DFT results

With r2SCAN, we obtain for Ni substituting for Pd (next to 2 Cr, 8 Pd and 2 Zn) in CrPd6Zn (Pmmm) (1 in 24) (remark: doubtful) a substitution energy of 0.34 eV.